Simulation summary

Q: What does r2SCAN give for Mn₃Si (Pm-3m, cubic)?
A: The FM stabilisation energy against the most favourable competing order is -119 meV per magnetic atom.

Q: What does r²SCAN+U+rVV10 give for ZnNiSb₂O₅ (P1, triclinic)?
A: The FM stabilisation energy against the most favourable competing order is -4.7 meV per magnetic atom.

Q: What does r²SCAN+rVV10 give for CrSBr (P-3m1, trigonal) (remark: the magnetic order is undecided)?
A: The FM stabilisation energy against the most favourable competing order is 0.0 meV per magnetic atom.

Q: What does r²SCAN+U give for Mg7NiMn6O14 (R-3)?
A: The FM stabilisation energy against the most favourable competing order is -32 meV per magnetic atom.